BEEF-vdW run on OsIr3PtBe3 (P4mm) finished: net moment = 0.00 μB per atom
r²SCAN run on HgTc2Zr3 (P4/mmm, #123) finished: volume = 19.1 Å³ per atom
r²SCAN+rVV10 run on TaO2I (Cmcm) finished: density = 7.41 g/cm³, energy above competing phases = -22 meV/atom, cohesive energy = 6.25 eV/atom
r²SCAN run on KNb(BO3)2 (R-3) finished: volume = 12.5 Å³ per atom
r²SCAN+rVV10, from the optical spectrum run on AuThSi (P-6m2, #187) finished: plasma energy of the free electrons = 3.51 eV
r²SCAN run on zinc-blende iridium mononitride finished: volume = 12.2 Å³ per atom
r²SCAN+rVV10 run on Li3CuSi (P-6m2) finished: largest atomic moment = 0.05 μB, magnetisation = 0.05 T, size of the spin polarisation at Fermi level = 39 %, lead of parallel spins over the best other order = 9 meV per magnetic atom
r²SCAN run on potassium perrhenate (I41/amd, #141) finished: density = 4.15 g/cm³, cohesive energy = 5.32 eV/atom [experiment: KReO4 (tetragonal, I41/a): density = 4.68 g/cm³]
GGA-PBEsol run on tantalum monoboride (Pnma, #62) finished: theoretical band gap = 0.00 eV [experiment: TaB (Cmcm): band gap = 0 eV (a metal, no gap)]
HSE06 run on PdNa2Se2 (Cmc21, #36) finished: theoretical band gap = 1.55 eV
r²SCAN+rVV10 run on Cs2KBiCl6 (Fm-3m) finished: density = 3.43 g/cm³, energy above competing phases = 24 meV/atom, cohesive energy = 3.23 eV/atom
r²SCAN run on CaAlSi (I41md) finished: lowest optical vibration at Γ = 133 cm⁻¹, highest vibration at Γ, without the longitudinal shift = 428 cm⁻¹
r²SCAN run on LiCa2CuP2 (Pnma) finished: electronic permittivity by r2SCAN = 9.20
r²SCAN run on YRh2In (Fm-3m) finished: volume = 18.0 Å³ per atom
r²SCAN run on YAlBr6 (R3) finished: volume = 32.5 Å³ per atom
HSE06 run on potassium auride (Fm-3m, #225) finished: energy of formation = -0.18 eV per atom
r²SCAN run on LiCuS4 (Pna21) finished: net moment = 0.00 μB per atom
GGA-PBEsol run on LaHg2Zn2 (I4/mmm) finished: lowest optical vibration at Γ = 52 cm⁻¹, highest vibration at Γ, without the longitudinal shift = 229 cm⁻¹, frequency of La in step with its own copies = 79 cm⁻¹
r²SCAN+rVV10 run on KIBr2Cl2 (Ima2, #46) finished: energy of formation = -0.88 eV per atom
r²SCAN run on boron oxide (P32, #145) finished: electronic permittivity = 2.92, lowest optical vibration = 90 cm⁻¹, highest vibration at Γ, with the longitudinal shift = 1430 cm⁻¹, width of negative permittivity between 770 and 1250 cm⁻¹ = 180 cm⁻¹
r²SCAN run on potassium sulfate (Pnma, #62) finished: static permittivity = 6.2 [experiment: static permittivity = 5.9 (298 K, at 60 MHz)]
r²SCAN, of the electrons alone, at long wavelengths run on arsenopyrite-type RuSbS finished: refractive index = 4.278, birefringence = 0.157
r²SCAN run on ZnRuSrH6 (F-43m, #216) finished: density = 4.91 g/cm³, energy above competing phases = 129 meV/atom, cohesive energy = 2.88 eV/atom
r²SCAN run on LuKO2 (R-3m, #166) finished: highest vibration at Γ, without the longitudinal shift = 503 cm⁻¹, strongest Raman line between 120 and 400 cm⁻¹ = 380 cm⁻¹, scattering efficiency of the strongest Raman line between 120 and 400 cm⁻¹ = 41.6 10⁻⁹ per cm and steradian, scattering efficiency of all the Raman lines between 120 and 400 cm⁻¹, longitudinal ones aside = 41.6 10⁻⁹ per cm and steradian, share of the strongest Raman line between 120 and 400 cm⁻¹ in the area of all above 50 cm⁻¹, longitudinal ones aside = 97 %